Simulation summary

BeGaAsTe in P3m1 by r²SCAN+rVV10 => E_form -0.43 eV per atom
La2Al2TeSe5 in Amm2, orthorhombic by r²SCAN+D4 => minimum optical vibrational frequency 50 cm-1, wavenumber of the highest vibrational mode at the Brillouin zone center with TO–LO splitting 352 cm-1, total hyperbolic bandwidth 197 cm-1, lowest polar phonon frequency 50 cm-1
RbCu3O2(0001) slab in P-3m1, trigonal by DFT-r2SCAN (remark: may be polar) => surface formation energy 0.64 J/m^2
CuAuAl2Te4 in I-4, temperature: 300, bands: hse06, carriers: electrons, doping: 19 by r²SCAN's bands fitted to HSE06's (with spin-orbit coupling) => HSE06+SOC band gap of the bands used 1.84 eV
AlAsO4 in Cmmm, orthorhombic, temperature: 300 by DFT-r2SCAN => highest principal lattice thermal conductivity (LTC) at 300 K from an r2SCAN phonon BTE calculation 69.25 W/(m·K), average lattice thermal conductivity κ_L at 300 K without isotope scattering (Boltzmann transport equation, r2SCAN) 49.05 W/(m·K), relative weight of four-phonon processes in the scattering of heat-conducting phonons at 300 K (r2SCAN Boltzmann transport) 3.4 %, phonon mean free path at which the normalized cumulative κ_L reaches 0.5 (BTE with r2SCAN, T = 300 K) 67.3 nm, lattice thermal conductivity κ_a at 300 K from r2SCAN BTE calculations 25.66 W/(m·K), b-axis lattice thermal conductivity at 300 K from the Boltzmann transport equation with r2SCAN 51.95 W/(m·K)
YOsBeB in Pna21 by DFT-HSE06 => calculated minimum direct energy gap 0.40 eV
LiTl2IrO6 in P2_1/c, monoclinic by DFT-r2SCAN => V/N 11.9 A^3/atom
AgCuSc2Te4 in P3m1, trigonal by DFT-HSE06 => magnetization M 0.00 μB/atom
Ni2AlSi3 in P-4m2, tetragonal, spin-orbit: if heavy by phonons alone in r²SCAN, at 300 K => intrinsic (phonon-limited) resistivity ρ at 300 K 5.48 uOhm cm, r2SCAN electron mean free path at 300 K, including any spin-orbit correction 28.0 nm
Ag2CdGeS4 in Pna2_1, orthorhombic by DFT-r2SCAN => V/N 23.1 A^3/atom
inverse trirutile Cr2MoO6, gap: G0W0, wavelength: 589, thickness: 500 by G₀W₀@r²SCAN (remark: by VASP) => calculated E_g (G0W0, target gap for shifting the spectrum) 1.19 eV
HfCuSi in I4/mmm by DFT-r2SCAN => V/N 15.1 A^3/atom
rutile-type SiO2 by DFT-r2SCAN (remark: the crystal is unstable) => energy release (−ΔE) for reaction with water ice 0.63 eV per molecule
RbK4Ba in P-3m1, trigonal by DFT-r2SCAN => V/N 77.5 A^3/atom
ordered CdTe0.5S0.5(116) slab in P-4m2, tetragonal by DFT-r2SCAN => E_vac − E_VBM 5.75 eV
ZnSn7O8 in R3, rhombohedral by r²SCAN+rVV10 => volumetric mass density 5.76 g/cc, decomposition energy (negative if stable) 180 meV/atom, E_coh 4.36 eV per atom
BeSiN2 in Pmc2_1, orthorhombic, temperature: 300 by Boltzmann equation in the hybrid HSE06 => directionally averaged HSE06 κ_L at 300 K 208.0 W/(m·K), lowest principal lattice thermal conductivity (LTC) at 300 K from an HSE06 phonon BTE calculation 152.51 W/(m·K), HSE06 Boltzmann-transport lattice thermal conductivity anisotropy (highest/lowest direction) at 300 K 1.92, HSE06-BTE average phonon linewidth normalized by frequency at 300 K 0.14 %, κ_C/(κ_P + κ_C) at 300 K (phonon BTE, HSE06) 0.05 %
BiSb3 in R-3m, rhombohedral by DFT-r2SCAN => volumetric mass density 7.24 g/cc, decomposition energy (negative if stable) 14 meV/atom, E_coh 2.47 eV per atom, total DOS at the Fermi energy 0.082 per eV per atom
PbTiO3 in R3m, rhombohedral by DFT-HSE06 => E_form -2.35 eV per atom [experimental value: PbTiO3 (distorted CaTiO3 type, P4mm): formation enthalpy = -286.5 kcal/mol (298 K)]
Li2Cd3GeTe3SeS2(011) slab in P1, triclinic by r²SCAN+rVV10 => surface formation energy 0.45 J/m^2
eta-MgZn2 in P63/mmc by DFT-r2SCAN => volumetric mass density 5.36 g/cc, decomposition energy (negative if stable) -21 meV/atom, E_coh 1.72 eV per atom, total DOS at the Fermi energy 0.21 per eV per atom [experimental value: MgZn2 (η', distorted Ni2In (B8_2) type, P21/m): density = 4.34 g/cm³ (density from lattice constants, precipitate in Al-Zn-Mg alloy, electron diffraction)]
GeSb4SiO7(BO3)2(010) slab in P1, triclinic by DFT-r2SCAN => surface formation energy 0.33 J/m^2
CuIn4N4 in P-6m2, hexagonal by DFT-r2SCAN (remark: the magnetic order is undecided) => magnetization M 0.11 μB/atom
ScTc2 in Fd-3m, cubic by r²SCAN with the coupling to phonons => r2SCAN Sommerfeld coefficient 14.01 mJ/(mol K²)
Mg2Cd2Te3Se in C2, monoclinic by strained cells' levels (r²SCAN, without spin-orbit coupling) => CBM deformation potential E_def 3.6 eV
Mg2HfN2 in P63mc, spin-orbit: if heavy by the Boltzmann equation for a metal (r²SCAN, scaled by Ziman's formula, with PBEsol's spin-orbit correction) => phonon contribution to the resistivity at 77 K from Ziman's formula with the r2SCAN functional and any spin-orbit coupling (SOC) correction 1.16 uOhm cm
ordered HgAs0.5P1.5 in Pc, monoclinic, temperature: 600, bands: hse06, carriers: holes, doping: 19 by strained cells' stresses (r²SCAN+rVV10) => AMSET input longitudinal modulus 100 GPa
TaMo3(114) slab in P4/mmm, tetragonal by DFT-r2SCAN => surface formation energy 3.22 J/m^2
PbTe3 in P4/mmm, tetragonal by r²SCAN+rVV10, for the best-conducting or the mean polarisation (remark: above a zero of ε1 at 1.46 eV that is too damped to count) => lowest plasmon energy for the electric field along the most conductive direction or averaged over directions 5.62 eV
ZnSb2 in Pna21 by r²SCAN+rVV10 => modulus of rigidity (G) 24 GPa, Young's modulus (Y) 63 GPa
Mg3MnO4 in Cmmm, orthorhombic, temperature: 300 by Boltzmann equation in r²SCAN+U => average phonon linewidth-to-frequency ratio at 300 K from the Boltzmann transport equation with r2SCAN+U 1.37 %, κ_C/(κ_P + κ_C) at T = 300 K (r2SCAN+U phonon BTE) 2.92 %
HfN2 in Pa-3, cubic by a learned potential, harmonic, on a structure that the potential relaxed and DFT didn't => lowest Γ-point optical phonon frequency from a machine-learned potential (negative if imaginary) -62 cm-1, maximum phonon frequency at Γ from a machine-learned interatomic potential (no NAC) 807 cm-1, lowest cell-doubling zone-boundary phonon frequency (MLIP, imaginary modes shown as negative) -72 cm-1, most negative phonon frequency (MLIP, 0 if no imaginary modes) -72 cm-1, highest phonon wavenumber calculated with a machine-learning force field 807 cm-1